First-principles data

crystal & space group & system & method & result \\
\hline
hcp Y & - & - & r²SCAN & net magnetic moment μ 0.7 μB/atom \\
GaIn$_{2}$Cu$_{3}$Se$_{6}$ & C2 & - & HSE06 & κ$_{ph}$(300 K) along a from HSE06 Boltzmann transport calculations 4.86 W/(m·K); bb component of the lattice thermal conductivity tensor at room temperature (BTE with HSE06 force constants) 5.32 W/(m·K); BTE-predicted c-direction phonon thermal conductivity κ$_{ph}$ at room temperature in HSE06 5.37 W/(m·K); cutoff MFP giving half of the total lattice thermal conductivity at room temperature by the BTE with the HSE06 hybrid functional 199.2 nm; directionally averaged lattice thermal conductivity κ$_{L}$ of the isotopically pure crystal at room temperature from the HSE06 phonon BTE 5.19 W/(m·K); proportion of heat-carrying phonon scattering due to 4-phonon interactions at room temperature (Peierls-Boltzmann equation, HSE06 hybrid functional) 16.0 % \\
V$_{4}$Ni$_{2}$O$_{9}$ & P1 & - & r²SCAN+U & net magnetic moment μ 0.1 μB/atom \\
MgCu$_{2}$GeSeS$_{3}$ & Cm & - & HSE06 & calculated minimum direct band gap 1.80 eV \\
TaZrSb & Pnma & - & r²SCAN & crystallographic density D$_{x}$ 10.48 g/cc; signed distance to the hull of all other phases (positive above) 51 meV atom⁻¹; cohesive energy per atom 5.90 eV atom⁻¹; density of states at the Fermi energy 0.44 per eV per atom \\
La$_{4}$Sb$_{2}$Te & I$\bar{4}$2d & - & r²SCAN+rVV10 & crystallographic density D$_{x}$ 6.86 g/cc; signed distance to the hull of all other phases (positive above) 36 meV atom⁻¹; cohesive energy per atom 4.99 eV atom⁻¹; density of states at the Fermi energy 0.97 per eV per atom \\
In$_{3}$Ir$_{2}$ & P$\bar{3}$m1 & - & r²SCAN & G-modulus 54 GPa; elastic modulus 145 GPa \\
Be$_{2}$CaSe$_{3}$ & Cc & - & HSE06 & calculated band gap 3.2 eV \\
Fe$_{2}$Ba$_{2}$OS$_{2}$F$_{2}$ & I4/mmm & - & r²SCAN & formation energy -2.4 eV atom⁻¹ \\
RbInTe2 & I4/mcm & temperature: 900, carriers: electrons, doping: 19 & r²SCAN's bands with HSE06's correction to the gap (with spin-orbit coupling) & calculated band gap including spin-orbit coupling 1.62 eV \\
HfTi2N3 & P-3m1 & - & r²SCAN & mean atomic volume 10 Å³ per atom \\
Cu$_{2}$SiS$_{3}$ & Cmc2$_{1}$ & - & AMSET without the carriers' screening of phonons (r²SCAN's bands fitted to HSE06's, with spin-orbit coupling) & polar optical phonon (POP) fraction of intrinsic hole scattering at 600 K 95 %; thermoelectric power factor (PF) anisotropy ratio, best/worst axis, with hole doping optimized for the best axis (AMSET, T = 600 K) 4.0; AMSET best-axis power factor S²σ at optimal hole doping at 600 K 26.0 μW/(cm K²); AMSET electrical conductivity at 600 K for a hole concentration of 10¹⁹ cm⁻³ 32 S/cm; μ$_{p}$ from AMSET at 600 K and 10¹⁹ holes/cm³ 20 cm2/V·s \\